Within PBEsol+DMFT, FeReP (Pnma, orthorhombic) is found to have a max. long-lived d moment (PM state) of 0.132 Bohr magnetons, a highest instantaneous on-site magnetic moment of the d electrons of 1.645 Bohr magnetons and a ratio of the quasiparticle effective mass to the band mass of 1.209.
Co3Ga2Ge (Cmmm) was studied in PBEsol+DMFT, where its max. long-lived d moment (PM state) equals 0.317 Bohr magnetons and its highest instantaneous on-site magnetic moment of the d electrons equals 1.373 Bohr magnetons.
Nb (Im-3m, cubic) was studied in PBEsol+DMFT, where its max. long-lived d moment (PM state) equals 0.169 Bohr magnetons, its highest instantaneous on-site magnetic moment of the d electrons equals 1.746 Bohr magnetons and its ratio of the quasiparticle effective mass to the band mass equals 1.125.
Within PBEsol+DMFT, a Si-on-Ge substitution in SnMn3Ge2 (P6/mmm, hexagonal) (substituted fraction x = 1/12) is found to have a max. long-lived d moment (PM state) of 2.023 Bohr magnetons and a highest instantaneous on-site magnetic moment of the d electrons of 2.658 Bohr magnetons.
Within PBEsol+DMFT, In2Cd3Rh6Mn (Cmmm, orthorhombic) is found to have a max. long-lived d moment (PM state) of 4.115 Bohr magnetons and a highest instantaneous on-site magnetic moment of the d electrons of 4.200 Bohr magnetons.
VNbO4 (Cmm2) was studied in PBEsol+DMFT, where its max. long-lived d moment (PM state) equals 1.919 Bohr magnetons and its highest instantaneous on-site magnetic moment of the d electrons equals 2.162 Bohr magnetons.
Within PBEsol+DMFT, a Mn-on-Cr substitution (next to 3 Al and 9 Cr) in gamma2-Al8Cr5 (substituted fraction x = 1/10) is found to have a max. long-lived d moment (PM state) of 0.968 Bohr magnetons and a highest instantaneous on-site magnetic moment of the d electrons of 2.220 Bohr magnetons.
Within PBEsol+DMFT, an O-on-Cl substitution in RuRbCl6 (R-3m, rhombohedral) (substituted fraction x = 1/24) is found to have a max. long-lived d moment (PM state) of 2.382 Bohr magnetons and a highest instantaneous on-site magnetic moment of the d electrons of 2.716 Bohr magnetons.
H substituting for O (next to 1 Hf and 2 Zr) in HfZr2TiO8 (C2/m) (1 in 24) was studied in PBEsol+DMFT, where its max. long-lived d moment (PM state) equals 0.972 Bohr magnetons and its highest instantaneous on-site magnetic moment of the d electrons equals 1.369 Bohr magnetons.
The (100) surface of Sn2Co2Ca (I4/mmm, tetragonal) (8.3 Å thick film) was studied in PBEsol+DMFT, where its max. long-lived d moment (PM state) equals 1.131 Bohr magnetons, its highest instantaneous on-site magnetic moment of the d electrons equals 1.646 Bohr magnetons and its ratio of the quasiparticle effective mass to the band mass equals 2.755.
A neutral Al-on-Fe antisite in AlGaFe2 (P4/mmm, tetragonal) (32-atom simulation cell) was studied in PBEsol+DMFT, where its max. long-lived d moment (PM state) equals 0.791 Bohr magnetons and its highest instantaneous on-site magnetic moment of the d electrons equals 1.777 Bohr magnetons.
RhZnMgO4 (Imma, orthorhombic) was studied in PBEsol+DMFT, where its max. long-lived d moment (PM state) equals 0.744 Bohr magnetons and its highest instantaneous on-site magnetic moment of the d electrons equals 1.390 Bohr magnetons.
Within PBEsol+DMFT, Au substituting for Al in Fe3Al (Fm-3m) (1 in 8) is found to have a max. long-lived d moment (PM state) of 2.333 Bohr magnetons and a highest instantaneous on-site magnetic moment of the d electrons of 2.625 Bohr magnetons.
Within PBEsol+DMFT, the (010) surface of Ga2Co3Mn (Cmmm, orthorhombic) (17.8 Å thick film) is found to have a max. long-lived d moment (PM state) of 3.297 Bohr magnetons and a highest instantaneous on-site magnetic moment of the d electrons of 3.503 Bohr magnetons.
A Cr-on-Te substitution (site 5 of 5) in Ga7Te10 (R32, rhombohedral) (substituted fraction x = 1/20) was studied in PBEsol+DMFT, where its max. long-lived d moment (PM state) equals 4.637 Bohr magnetons and its highest instantaneous on-site magnetic moment of the d electrons equals 4.681 Bohr magnetons.
Within PBEsol+DMFT, ScNb2O6 (P21/c) is found to have a max. long-lived d moment (PM state) of 0.204 Bohr magnetons, a highest instantaneous on-site magnetic moment of the d electrons of 1.407 Bohr magnetons and a ratio of the quasiparticle effective mass to the band mass of 1.220.